| Formula | Space group | System | Functional | Remark | Result |
|---|---|---|---|---|---|
| initially bare TiN(100), with N replaced by 3 F at 2.8 per nm² | - | recoil ejection of F from the surface, kick along the outward normal to the F atom, which has 4 F-Ti bonds to the surface and lies 2.13 Å below the highest atom, 0.71 nm² cell at 0 K, one trajectory after a recoil of 7.93 eV | r2SCAN molecular dynamics | the fragment may still share charge with the slab where its flight was stopped | magnetisation integrated within the F's atomic spheres at t = 6.05 fs 0.00 Bohr magnetons; magnetisation integrated within the F's atomic spheres at t = 12.34 fs 0.00 Bohr magnetons; magnetisation integrated within the F's atomic spheres at t = 17.98 fs 0.00 Bohr magnetons; magnetisation integrated within the F's atomic spheres at t = 25.53 fs 0.00 Bohr magnetons; magnetisation integrated within the F's atomic spheres at t = 34.14 fs 0.00 Bohr magnetons; magnetisation integrated within the F's atomic spheres at t = 43.79 fs 0.00 Bohr magnetons |
| ceria (CeO2) | - | point defect Au_i, with the pure elements as reservoirs | DFT-HSE06 | a lower state may be missing; not checked against measurements | ΔHf (EF = E_VBM + Eg/2) 4.29 eV; equilibrium charge state for a mid-gap Fermi level 3 e; defect formation energy ΔHD,q (q = +3, EF = EV) -1.15 eV; defect formation energy ΔHD,q (q = +1, EF = EV) 2.63 eV; defect formation energy ΔHD,q (q = 0, EF = EV) 5.60 eV |
| the reactant complex of the gas-phase reaction Mo(MeCp)(CO)(NO) + SiF(OH)(OSiH3)2 → MoH(OSiF(OSiH3)2)(MeCp)(CO)(NO) | - | singlet; second reactant: a molecular model of a silanol beside a fluoride; surface modeled: silica | PW6B95-D3(BJ)//ωB97X-D3(BJ) | not checked against measurements | ΔH(298 K) relative to separated reactants -165.1 kJ/mol |
| Si0.5Ge0.5(100)-(2×1):H (one H bonded to each dimer atom) | - | band of the bend of GeH bonded to Ge and two Si (2 modes per cell) at the reacting site after the step Si-H* + Hf(NEtMe)4 → Si-Hf(NEtMe)3* + HNEtMe, 1.2 nm² cell | r2SCAN+rVV10 | one random arrangement of the alloy; the product may have lower forms | harmonic frequency ω of the band's lowest-frequency mode 560 cm-1; maximum harmonic wavenumber among the band's modes 573 cm-1 |
| amorphous InGaZnO_x (In/Ga/Zn molar ratio 3/2/1) | - | In atom (bonded to 5 O; 3.46 Å from the defect) at an O vacancy holding one H (charge +1; as H on metal; the missing O was bonded to 1 In, 1 Ga and 2 Zn; nearest metals In at 2.0 Å, Zn at 2.1 Å, Zn at 2.3 Å, Ga at 2.5 Å and In at 3.6 Å) | DFT-r2SCAN | such values missed their lab check, which had only other elements; a learned potential made the glass; includes a lasting rearrangement of the glass | QCC C_Q for In-115 -189 MHz; η (EFG) 0.71 |
| reaction Ru(cymene)(tmm)* → Ru(tmm)* + cymene* on Ru(0001) precovered with 1.9 tmm per nm² | - | 1.59 nm² cell, cymene: p-cymene, tmm: trimethylenemethane | harmonic transition-state theory on r2SCAN+rVV10//rev-vdW-DF2 | the same calculation in rev-vdW-DF2 missed its lab check on clean surfaces' barriers; DFT didn't follow the whole path; may be too fast, as any rise to the separated fragments isn't counted | log10 of the forward rate constant in s⁻¹ at 200 °C -1.0; log10 of the forward rate constant in s⁻¹ at 300 °C 1.5; log10 of the forward rate constant in s⁻¹ at 400 °C 3.3; log10 of the unblocked reaction probability per gas-surface encounter at 300 °C (no blocking by the layer) -6.5 |
| reaction 3 WO2Cl2(g) + 2 CH3CH2I(g) → W(s) + 2 WOCl3(g) + 4 CO(g) + 4 H2(g) + 2 HI(g) | - | - | CCSD(T) with measured sublimation enthalpies | - | ΔH_rxn(298 K) 7.77 eV |
| Ge substituting for Zr in amorphous Zr41Si11N48 | - | mean over sites | RPBE on r2SCAN geometries | not checked against measurements; a learned potential made the glass; other atoms move most in some hops; some hops differ from the host atom's; sites were chosen for an easy hop of the host's atom | vacancy-hop activation energy relative to Zr self-diffusion (migration barrier difference minus binding energy) -1.25 eV |
| reaction Al(CH3CH(CH2)CH3)(CH3)* → Al(CH3CH(CH2)CH3)* + CH3* on Al-terminated D023-ZrAl3(110) | - | - | harmonic transition-state theory on r2SCAN+rVV10//rev-vdW-DF2 | the same calculation in rev-vdW-DF2 missed its lab check on barriers; no saddle, as the path falls straight to the products | log10 of the forward rate constant in s⁻¹ at 200 °C 12.7; log10 of the forward rate constant in s⁻¹ at 300 °C 12.6; log10 of the forward rate constant in s⁻¹ at 400 °C 12.6; 300 °C reverse rate constant per site at unit coverages, log10(k/s⁻¹) 11.7 |
| monoclinic ZrO2 | P21/c | C on O's site next to Nb on Zr's site, charge -2, spin 1/2, on the O site with 4 Zr at a mean 2.21 Å, about C1 symmetry, nucleus: Nb with 1 C at 2.02 Å and 6 O at 2.10 to 2.33 Å, part of the defect and with the most spin | r2SCAN on HSE06 geometries | transition-metal guests' couplings missed their lab check; much of the isotropic part may be the PAW potential's error; the PAW potential put a test molecule's isotropic part far off; the orbital term is left out, and may be large; in a test radical the isotropic part was over 25% off the all-electron value | ⁹³Nb isotropic hyperfine coupling constant -292 MHz |
| Al(CH3)2Cl adsorbed on aluminum-terminated RuAl(100) with a precoverage of 3.1 cyclopentadienyl per nm² | - | 1.61 nm² cell | RPBE//rev-vdW-DF2 | the same calculation in rev-vdW-DF2 missed its lab check on clean surfaces; the clean surface's cell may differ in width; it binds differently on the clean surface | adsorption energy difference from the bare surface (positive if weaker) 0.77 eV |
| CF2 adsorbed on AlN(10-10), with one F on each top Al and one H on each top N | - | coverage 1.08 per nm², intact | HSE06-D3//r2SCAN+rVV10 | not checked against measurements; at best metastable, as a reacted form is lower in r2SCAN+rVV10 | Ead (negative values indicate attraction to the surface) -0.38 eV |
| a-Ga-Zn-O (cation ratio Ga:Zn = 2:1) | - | O atom (neighbours Ga at 1.84 Å (which has 4 O), Ga at 1.85 Å (5 O), Zn at 2.09 Å (4 O)), defect-free, quenched sample 4 | LAK ΔSCF on r2SCAN geometries | not checked against measurements; a learned potential made the glass | O 1s core-level binding energy shift relative to the O average in the defect-free film -0.23 eV |
| nitrogen vacancy with an added hydrogen atom near the interface of SiO2 deposited on GaN(1-100) | - | 0.5 Å into the GaN from interface 1 | TASK | one site in one model; the passivant doesn't stay bonded at the defect; includes a wider rearrangement of the stack; its depth differs with its charge; the same calculation in HSE06 missed its lab check | Fermi level position above the GaN VBM where the stable charge state changes between +4 and +2 0.37 eV |
| one adsorbed nickel atom at a step with a triangular microfacet (B type) on the (111) surface of platinum | - | - | transition-state theory on RPBE with PBEsol's prefactor | the same calculation in r2SCAN+rVV10 missed its lab check on barriers | downhill hop rate across the step edge, per path, 25 °C 3400 s⁻¹; downhill hop rate across the step edge, per path, 100 °C 220000 s⁻¹; downhill hop rate across the step edge, per path, 250 °C 2.4e+07 s⁻¹; downhill hop rate across the step edge, per path, 400 °C 3.4e+08 s⁻¹ |
| amorphous carbon-doped silicon oxide (SiCOH) with a methyl/Si molar ratio of unity (represented by Si22C22O33H66) | - | reaction Si-O + H2S → Si-SH + H-O of one molecule with one Si-O bond, at one 1.64 Å bond picked for a low transition state, with the attacked Si bonded to 3 O and 1 C, and the leaving O to 2 Si at an angle of 127° to the bond, with the molecule beside it, before it reacts | r2SCAN+rVV10 | the glass is a bond-switching model | Bader effective charge of the Si being attacked 3.14 e; Bader charge on the leaving O atom -1.64 e; Bader charge of the molecule-derived S 0.00 e; Bader charge of the transferred hydrogen 0.03 e |
| entrance-channel complex of the gas-phase Pt(CH3)2(CO) + Cl2 → Pt(CH3)2Cl2(CO) oxidative addition | - | singlet | PBE0-D3(BJ)//ωB97X-D3(BJ) | not checked against measurements | ΔH(298 K) relative to separated reactants -46.5 kJ/mol |
| diffusive transport of gold in the bulk of rhodium | - | - | RPBE | the same calculation in r2SCAN missed its lab check | Au_Rh–V_Rh pair migration barrier 1.74 eV |
| untwisted (0°) bilayer of MgCl2 atop HfS2 with the bottom-to-top stacking sequence AbC BcA | - | sites lettered from the bottom, anions in capitals, strained to a common lattice | HSE06 on r2SCAN+rVV10 geometries | not checked against measurements | valence-band maximum (VBM) at Γ vs. vacuum above the slab -6.964 eV; fraction of the VBM state localized on layer 1 from the bottom 100 %; fraction of the VBM state localized on layer 2 from the bottom 0.00 %; E_CBM(M) − E_vac (top side) -4.893 eV; contribution of layer 1 from the bottom to the conduction band minimum 100 %; contribution of layer 2 from the bottom to the conduction band minimum 0.00 % |
| formation of GeH2ClSiHCl2 from SiHCl3 and GeH2 via gas-phase insertion | - | - | transition-state theory with Eckart tunneling on r2SCAN-D4//ωB97X-D3(BJ) | the same calculation in ωB97M-V missed its lab check on rates; may be far slower at low pressure | log₁₀[k∞(100 °C)/(cm³ molec⁻¹ s⁻¹)] -13.0; log₁₀[k∞(200 °C)/(cm³ molec⁻¹ s⁻¹)] -13.2; log₁₀[k∞(300 °C)/(cm³ molec⁻¹ s⁻¹)] -13.2; log₁₀[k∞(400 °C)/(cm³ molec⁻¹ s⁻¹)] -13.3 |
| β-Si3N4(0001) with 6.0 NH2 and 6.0 NH per nm² | - | band of the antisymmetric N-H stretch of weakly hydrogen-bonded NH2 bonded to Si (3 modes per cell) at the reacting site before the step N-H* + Mo(NtBu)2(NMe2)2 → N-Mo(NtBu)2(NMe2)* + HNMe2, 1.5 nm² cell | DFT-PBEsol | such values missed their lab check in r2SCAN+rVV10 | intensity-weighted average harmonic wavenumber 3509 cm-1 |
| sinoite (Si2N2O) | - | (C_N–P_Si) defect complex, charge -1, spin 1/2, about C1 symmetry, nucleus: O with 1 Si at 1.63 Å and 1 P at 1.74 Å, 1.74 Å from the atom with the most spin | r2SCAN on HSE06 geometries | this charge is never the stable one; in a test radical the isotropic part was over 25% off the all-electron value | ¹⁷O A_iso -130 MHz; anisotropic ¹⁷O hyperfine coupling constant b (A∥ = a + 2b) -25.3 MHz |
| Zn4SeS3 | P-43m | point defect Sn_S, an ordered alloy | DFT-r2SCAN | the spin is unsure | Sn local moment for q = -1 (PAW sphere) 0.28 Bohr magnetons |
| oxygen vacancy near the a-Y2O3/a-SiO2 interface | - | 0.7 Å into the amorphous Y2O3 from interface 1, at a site bonded to 1 Si + 3 Y | DFT-HSE06 | one site in one model; a nearby site is lower; a lower state of another sort isn't counted; a lower structure may be missing; this method missed its lab check | (+2/+1) charge transition level above the VBM of amorphous Y2O3 1.98 eV; energy from the +2/+1 transition level up to the amorphous Y2O3 CBM 3.18 eV; (+2/+1) charge transition level above the VBM of amorphous SiO2 3.42 eV; energy from the +2/+1 transition level up to the amorphous SiO2 CBM 4.05 eV |
| a-In-Zn-O (cation ratio In:Zn = 1:1) | - | O atom (neighbours Zn at 1.90 Å (which has 4 O), Zn at 1.99 Å (5 O), In at 2.03 Å (4 O); 3.15 Å from the defect) at an O vacancy holding one H (charge +1; as H on metal; the missing O was bonded to 1 In and 2 Zn; nearest metals Zn at 1.8 Å, Zn at 1.9 Å, In at 2.4 Å, In at 3.4 Å and Zn at 3.5 Å) | DFT-r2SCAN | not checked against measurements; a learned potential made the glass; without the cell's charged background, about 0.2 eV higher per unit of positive charge; with the core hole its sign may differ | initial-state O 1s core-level binding energy shift relative to the O average in the defect-free film -0.10 eV; initial-state ΔBE(O 1s) vs. the same atom without the defect 0.25 eV |
| wurtzite ZnO | P63mc | (Cu_Zn–S_O) defect complex, charge 0, spin 1/2, about Cs symmetry, nucleus: O with 3 Zn at 1.94 Å and 1 Cu at 2.12 Å, 2.12 Å from the atom with the most spin | DFT-HSE06 | rough, as it's sensitive to the k-mesh | oxygen-17 hyperfine interaction tensor eigenvalue closest to zero -0.50 MHz; ¹⁷O A-tensor eigenvalue of intermediate magnitude 2.79 MHz; ¹⁷O principal hyperfine coupling constant (largest in magnitude) 3.81 MHz; A_iso^core(¹⁷O) 0.71 MHz |
| SiCl4* → SiCl3* + Cl* on Si-terminated IrSi(011) (b < a < c) with 19.1 Ir nm⁻² preadsorbed | - | 1.57 nm² cell | harmonic transition-state theory on optB88-vdW//rev-vdW-DF2 | the same calculation in rev-vdW-DF2 missed its lab check on clean surfaces' barriers; may be too fast, as any rise to the separated fragments isn't counted | log10 of the reaction probability per incident gas molecule at 300 °C -0.5 |
| alpha-quartz SiO2 | P3221 | Hg on Si's site, charge -1, spin 1/2, about C2 symmetry, nucleus: O with 1 Si at 1.58 Å and 1 Hg at 2.20 Å, 2.2 Å from the atom with the most spin, mean of 2 alike | DFT-HSE06 | - | ¹⁷O A_iso -27.5 MHz; anisotropic ¹⁷O hyperfine coupling constant b (A∥ = a + 2b) -37.7 MHz; Voronoi atomic spin population ρ 0.228 electrons; s contribution to the site's PAW-sphere spin magnetisation 0.005 electrons; l = 1 component of the spin population in the atom's PAW sphere 0.198 electrons |
| the reaction SiF2I* → SiF2* + I* on Si/Ti-terminated Ti5Si3(0001) | - | - | rev-vdW-DF2 | this method missed its lab check; the program warned about an electronic state; the barrier may be far too high, as the top wasn't joined to the reactant; no saddle, as the path falls straight to the products | energy of the highest point on the proposed path relative to the adsorbed reactant 0.64 eV |
| beta-Ga2O3 | C2/m | (Ca_Ga–Fe_Ga) defect complex, charge -1, spin 5/2, on the Ga site with 6 O at a mean 2.00 Å and the Ga site with 6 O at a mean 2.00 Å, about C1 symmetry, nucleus: O with 2 Ga at 1.82 to 1.92 Å and 1 Fe at 1.98 Å, 1.98 Å from the atom with the most spin | PBEsol on HSE06 geometries | the sign means little, as η is near 1 | eQV_zz/h at the ¹⁷O nucleus 3.82 MHz |
| gaseous Ir(C5Me5) | - | name: (pentamethylcyclopentadienyl)iridium | G0W0@ωB97X-D3(BJ)//ωB97X-D3(BJ) | not checked against measurements; a ground state's spin is unsure | BE of occupied level 19 (levels counted from the highest, degeneracies grouped) 15.2 eV; BE of occupied level 20 (levels counted from the highest, degeneracies grouped) 15.6 eV; BE of occupied level 21 (levels counted from the highest, degeneracies grouped) 17.0 eV; BE of occupied level 22 (levels counted from the highest, degeneracies grouped) 20.2 eV; BE of occupied level 23 (levels counted from the highest, degeneracies grouped) 22.9 eV; BE of occupied level 24 (levels counted from the highest, degeneracies grouped) 23.0 eV |
| m-ZrO2 (space group P21/c) with substitutional Al at 6.25% of cation sites and Cl at 3.12% of anion sites | - | stress-free, one quasi-random Zr30Al2O62Cl2 cell | DFT (LDA) | not checked against measurements | smallest of the three pseudocubic lattice parameters 5.098 Å; middle pseudocubic lattice parameter 5.165 Å; longest pseudocubic lattice parameter 5.280 Å |